Computed values

HSE06 + SOC predicts that positive charge carriers (holes) in Sr$_4$Nb$_2$O$_9$ in P6$_3$/m, No. 176 has a thermopower at 900 K for a doping level of 1e+18 cm⁻³ of 827 uV/K, a thermopower at 900 K for a doping level of 1e+19 cm⁻³ of 628 uV/K, a thermopower at 900 K for a doping level of 1e+20 cm⁻³ of 430 uV/K and a thermopower at 900 K for a doping level of 1e+21 cm⁻³ of 231 uV/K.

HSE06 + SOC gives holes in La3Y13O24 in C2 a thermopower at 900 K for a doping level of 1e+18 cm⁻³ of 768 uV/K, a thermopower at 900 K for a doping level of 1e+19 cm⁻³ of 569 uV/K, a thermopower at 900 K for a doping level of 1e+20 cm⁻³ of 371 uV/K and a thermopower at 900 K for a doping level of 1e+21 cm⁻³ of 177 uV/K.

r²SCAN + SOC predicts that positive charge carriers (holes) in Zn$_2$SnGeN$_4$ in I$\bar{4}$, No. 82 (remark: The undoped crystal's own electrons and holes change the coefficient by 10 μV/K or more up to 10¹⁸ per cm³ at 900 K, and the second set's often at heavier doping and lower temperature too. Those values hang on the gap, and on giving electrons and holes the same relaxation time. r2SCAN usually makes a gap too narrow. HSE06 gives these bands a gap of 2.03 eV) has a maximum PF/τ at 300 K of 26 ×10¹⁰ W/(m K² s), a maximum PF/τ at 600 K of 65 ×10¹⁰ W/(m K² s) and a maximum PF/τ at 900 K of 96 ×10¹⁰ W/(m K² s).

r2SCAN meta-GGA gives CaGe in Cmcm, No. 63 an average phonon frequency of the Ca atoms of 167 cm⁻¹ and an average phonon frequency of the Ge atoms of 139 cm⁻¹.

r2SCAN meta-GGA predicts that AgMg$_2$AlS$_4$ in I$\bar{4}$2m, No. 121 (remark: signs depend on the cell's orientation) has an optical-phonon contribution to the Pockels tensor element r$_{63}$ of 0.35 pm/V and an optical-phonon contribution to the Pockels tensor element r$_{41}$ of 0.20 pm/V.

As measured, CaSc2O4 (Pnma) has a density of 3.89 g/cm³. r2SCAN meta-GGA gives CaSc$_2$O$_4$ in Fd$\bar{3}$m, No. 227 a convex hull distance ΔE$_{hull}$ of 25 meV per atom, a cohesive energy E$_c$ of 6.74 eV atom⁻¹ and a calculated density of 3.46 g/cc.

r2SCAN meta-GGA gives Sr6Cr9O2S22 in R-3 (at 300 K) (remark: metallic, and in good metals electrons carry most of the heat; the lattice part leaves out scattering by electrons, so may be too high) a phononic part of the thermal conductivity of 1.0 W m-1 K-1, an isotope-pure lattice thermal conductivity (LTC) of 1.0 W m-1 K-1, a lattice thermal conductivity at a crystallite size of 100 nm of 0.88 W m-1 K-1, a thermal diffusivity α (lattice only) of 0.58 mm²/s, a heat capacity at constant volume (C$_v$) of 1.79 MJ/(m³ K) and an anharmonic phonon line width in % of frequency (heat-capacity-weighted average) of 2.6.

r²SCAN+rVV10 predicts that Ba$_2$MgZrSe$_5$ in Cmc2$_1$, No. 36 (at a temperature of 300 K) has a 50% thermal conductivity accumulation frequency of 31 cm⁻¹ and a 90% thermal conductivity accumulation frequency of 87 cm⁻¹.